First-principles data

* solid Pd(C11H21N2)(allyl) (C11H21N2 has SMILES CC(=CC(C)=NC(C)C)[N-]C(C)C), molecular crystal, space group P21/c, Z = 4 in the primitive cell: rev-vdW-DF2 ⟨Pd–N⟩ 2.090 Å, ⟨Pd–C⟩ 2.165 Å, smallest intermolecular C–H separation 2.69 Å, shortest H···H contact between neighboring molecules 2.16 Å, smallest intermolecular N–H separation 2.73 Å, smallest intermolecular Pd–C separation 3.80 Å